First-principles data

Crystal & Space group & Theory & Remark & Theoretical E_gap [eV] & lab value \\
\hline
T′-neodymium cuprate & I4/mmm, no. 139 & r2SCAN+rVV10 & 4f levels left out & 0.27 & - \\
zinc-blende gallium phosphide & - & revPBE+D3 & - & 1.63 & band gap = 2.26 eV (zinc blende, indirect) \\